Formula  Theory  Remark  Result
one Br atom on free-standing graphene with a divacancy whose 4 rim atoms are replaced by N and O in turn  rev-vdW-DF2 on r2SCAN+rVV10 geometries  r2SCAN+rVV10 missed the one such barrier measured; bonds of the sheet break open; partly strain, at r2SCAN+rVV10's lattice constant  energy of the membrane-crossing transition state relative to the separated atom and sheet 1.83 eV; energy of the penetration transition state referenced to ½ Br2 3.06 eV; saddle-point energy for passage through the sheet, relative to the pristine-sheet adatom 2.69 eV
single Pb atom on free-standing graphene with a six-atom vacancy (one ring removed) whose 6 edge atoms are each terminated by one F  r2SCAN+rVV10  this method missed its lab check  penetration transition-state energy vs. free atom 0.24 eV; transition-state energy for passing through the sheet, relative to bulk Pb 3.34 eV; saddle-point energy for permeation through the sheet, relative to an adatom on the pristine sheet 0.71 eV
one Ir atom on free-standing nanoporous graphene with a pore made by removing one carbon hexagon, its 6 rim atoms replaced by O  rev-vdW-DF2 on r2SCAN+rVV10 geometries  the same calculation in r2SCAN+rVV10 missed its lab check  penetration transition-state energy vs. free atom -0.58 eV; saddle-point energy for permeation through the sheet, relative to an adatom on the pristine sheet 0.93 eV
one Nb atom on free-standing monolayer 1H-MoTe2 with O in place of one Te of the upper face  RPBE on r2SCAN+rVV10 geometries  the same calculation in r2SCAN+rVV10 missed its lab check; the top is a crossing of two electronic states  penetration transition-state energy vs. free atom -0.78 eV; saddle-point energy for permeation through the sheet, relative to an adatom on the pristine sheet 0.92 eV
one Se atom on free-standing h-BN monolayer with a V_4 pore (one N plus three neighbours removed) whose 6 rim atoms each bond one H  r2SCAN+rVV10  not checked against measurements; roughly relaxed, and needn't be a minimum or a saddle  energy relative to the gas-phase atom at the neck of the widest pore 1.28 eV